Calculated properties

Compound, System, Functional, Remark, Result
an isolated pair of neutral In and Sn atoms, "lowest electronic state found, relative to the separate atoms", scalar-relativistic r²SCAN, not checked against measurements, interaction energy (1.4 Å apart) 48.48 eV; interaction energy (1.5 Å apart) 31.47 eV; interaction energy (1.6 Å apart) 20.38 eV; interaction energy (1.8 Å apart) 8.155 eV; interaction energy (2 Å apart) 2.632 eV; interaction energy (2.2 Å apart) -0.029 eV
two-atom system of uncharged Zn and Lu in free space, "lowest electronic state found, relative to the separated-atom limit", scalar-relativistic PBE0, not checked against measurements, interaction energy (0.35 Å apart) 7562.9 eV; interaction energy (0.4 Å apart) 5079.9 eV; interaction energy (0.45 Å apart) 3537.3 eV; interaction energy (0.5 Å apart) 2532.5 eV; interaction energy (0.6 Å apart) 1357.9 eV; interaction energy (0.7 Å apart) 739.3 eV
two-atom system of uncharged Cl and I in free space, "lowest electronic state found, relative to the separated-atom limit", scalar-relativistic r²SCAN, not checked against measurements, interaction energy (1.2 Å apart) 75.37 eV; interaction energy (1.3 Å apart) 49.65 eV; interaction energy (1.4 Å apart) 31.80 eV; interaction energy (1.5 Å apart) 19.65 eV; interaction energy (1.6 Å apart) 11.49 eV; interaction energy (1.8 Å apart) 2.556 eV
two-atom system of uncharged Rh and Tl in free space, "lowest electronic state found, relative to the separated-atom limit", scalar-relativistic ωB97M-V, "not checked against measurements; lacks spin-orbit coupling, which matters here", interaction energy (1.8 Å apart) 7.223 eV; interaction energy (2 Å apart) 1.337 eV; interaction energy (2.2 Å apart) -0.920 eV; interaction energy (2.4 Å apart) -1.815 eV
two-atom system of uncharged K and Nb in free space, "lowest electronic state found, relative to the separated-atom limit", scalar-relativistic LDA, not checked against measurements, interaction energy (2 Å apart) 1.225 eV; interaction energy (2.2 Å apart) 0.128 eV; interaction energy (2.4 Å apart) -0.517 eV; interaction energy (2.6 Å apart) -0.822 eV
two-atom system of uncharged O and As in free space, "lowest electronic state found, relative to the separated-atom limit", scalar-relativistic LDA, not checked against measurements, interaction energy (0.15 Å apart) 8888.6 eV; interaction energy (0.2 Å apart) 5077.8 eV; interaction energy (0.25 Å apart) 3231.3 eV; interaction energy (0.3 Å apart) 2173.2 eV; interaction energy (0.35 Å apart) 1471.8 eV; interaction energy (0.4 Å apart) 1021.4 eV
two-atom system of uncharged Be and Si in free space, "lowest electronic state found, relative to the separated-atom limit", scalar-relativistic r²SCAN, not checked against measurements, interaction energy (0.05 Å apart) 11510.9 eV; interaction energy (0.07 Å apart) 7362.5 eV; interaction energy (0.1 Å apart) 4394.2 eV; interaction energy (0.125 Å apart) 3090.8 eV; interaction energy (0.15 Å apart) 2280.2 eV; interaction energy (0.2 Å apart) 1381.0 eV
two-atom system of uncharged Br and Hg in free space, "lowest electronic state found, relative to the separated-atom limit", scalar-relativistic Hartree-Fock, not checked against measurements, interaction energy (2.4 Å apart) -0.415 eV